Crystal & Symmetry & Case & Theory & Result & measured \\
\hline
AgI & F-43m & -1.5% biaxial strain in the (001) plane & GGA-PBE & frequency of the lowest Γ-point optical mode (negative values denote imaginary frequencies) 90.11 1/cm; ε_∞ (isotropic average) 5.143; directionally averaged long-wavelength refractive index 2.268 & unstrained AgI (sphalerite, F-43m): refractive index 2.22 (at 589 nm); unstrained AgI (zincblende, F-43m): electronic permittivity 4.9 \\
rock-salt InN & Fm-3m & +1.5% biaxial strain in the (001) plane & GGA-PBEsol & frequency of the lowest Γ-point optical mode (negative values denote imaginary frequencies) 218.5 1/cm & - \\
rock-salt LiCl & Fm-3m & +2% biaxial strain in the (001) plane, other dimensions held & r²SCAN & frequency of the lowest Γ-point optical mode (negative values denote imaginary frequencies) 148.0 1/cm; ε_∞ (isotropic average) 2.778; directionally averaged long-wavelength refractive index 1.667; optical anisotropy Δn (n_e − n_o) -0.003 & unstrained LiCl (Fm-3m): electronic permittivity 2.79 (low temperature); unstrained LiCl (NaCl type, Fm-3m): refractive index 1.662 (at 589 nm, 291 K) \\
L10 PtZn & P4/mmm, no. 123 & +0.5% (001) biaxial strain & SevenNet-l3i5 (machine-learned potential) & frequency of the lowest Γ-point optical mode (negative values denote imaginary frequencies) 135.7 1/cm & - \\
2H-SiC & P63mc & - & WC & frequency of the lowest Γ-point optical mode (negative values denote imaginary frequencies) 253.9 1/cm & - \\
AlInN3Sc & P3m1, no. 156 & - & GGA-PBE & frequency of the lowest Γ-point optical mode (negative values denote imaginary frequencies) 125.9 1/cm; ε_∞ (isotropic average) 8.337; directionally averaged long-wavelength refractive index 2.887; optical anisotropy Δn (n_e − n_o) 0.009 & - \\
AsBiLaMn & I4/mmm, no. 139 & - & PET-OMat-S (machine-learned potential) & frequency of the lowest Γ-point optical mode (negative values denote imaginary frequencies) 54.35 1/cm & - \\
MgO3Zn2 & I-4m2, no. 119 & +2.4% (001) biaxial strain & GGA-PBEsol & frequency of the lowest Γ-point optical mode (negative values denote imaginary frequencies) 124.5 1/cm & - \\